First-principles data

DFT-HSE06 gives TaBiSr$_{2}$O$_{6}$ (Fm$\bar{3}$m, #225) (lattice fixed to that of Ba$_{2}$BiTaO$_{6}$) a calculated min. direct gap of 3.431 eV and a reciprocal of the direction-averaged inverse hole effective mass of 0.346 m_0.
DFT-HSE06 gives Zn$_{2}$SeO (P$\bar{4}$m2, #115) an electron band mass of 0.15 m_0.
DFT-HSE06 gives Pb$_{2}$S$_{3}$ (P2$_{1}$/c, #14) (1 GPa) a calculated bandgap of 0.44 eV.
DFT-HSE06 predicts that Zr2P2Te (Immm) has an average DOS within approximately ±0.2 eV of the Fermi level of 0.057 states/eV per atom.
MACE-MPA-0 (machine-learned potential) predicts that Cs2LuInI6 (P4/mmm) has a C44 of 3.56 GPa, a polycrystalline Poisson's ratio ν (Hill average) of 0.216, a longitudinal wave speed c$_{L}$ in a polycrystal of 2.052 km s⁻¹, an aggregate shear-wave velocity V$_{S}$ of 1.236 km s⁻¹ and an elastic-constant Debye temperature T$_{D}$ of 110.8 K.
PET-OMat-S (machine-learned potential) predicts that HfPbNa$_{2}$Se$_{4}$ (P2/m, #10) has a frequency of the lowest Γ-point optical mode (negative values denote imaginary frequencies) of 33.42 cm^-1.
PET-OMAD-S (machine-learned potential) predicts that Al$_{6}$N$_{5}$Sb (R3, #146) has a bulk modulus K of 144 GPa.
DFT-r2SCAN predicts that Na2ScRuO6 (Fm-3m) has a volume of 12.1 Å³ per atom.